{"compound": "gaseous LaCl3(OH2)⁻", "system": "doublet, anion of: aquatrichlorolanthanum", "method": "ωB97X-D3(BJ)", "zero-point energy correction [eV]": 0.746, "lowest harmonic frequency [cm-1]": 20, "highest vibrational frequency in the harmonic approximation [cm-1]": 3817}